Calculated properties

PBEsol run on MoMnIrGe [F-43m], +1% uniaxial strain along [001] (remark: doubtful) finished: net magnetization = 0.53 μB/atom